compound & space group & case & functional & remark & result \\
\hline
RuAl & Pm-3m & Mn on Ru's site & PBEsol on r2SCAN geometries & not checked against measurements & solution energy (against bulk Mn and bulk Ru) 0.50 eV \\
Al$_{3}$Sc & Pm$\bar{3}$m & Ge substituting for Al, rich limits set by the pure elements or spontaneous vacancies, ignoring other compounds & r2SCAN & not checked against measurements & solution energy (Al-rich, Ge from bulk Ge) 0.33 eV; solution energy (Sc-rich, Ge from bulk Ge) -0.32 eV \\
extra Zn atom in porous organosilicate glass (SiCOH) with two methyl groups to three Si & - & charge +1, Fermi level at mid-gap, mean over cells' lowest sites & HSE06 on r2SCAN geometries & not checked against measurements; the glass is a bond-switching model & solution energy (against a free Zn atom) 0.98 eV \\
OSG (SiCOH) with one methyl group per three Si atoms (modeled as Si$_{30}$C$_{10}$O$_{55}$H$_{30}$) & - & one Cl2 molecule, at one cell's lowest site, centred 2.61 Å from the nearest atom of the undisturbed glass, closest contact Cl to H 2.73 Å & r2SCAN+rVV10 & not checked against measurements; the glass is a bond-switching model & solution energy (from the free gas, negative if bound) -0.51 eV; zero-point correction to the solution energy 0.02 eV \\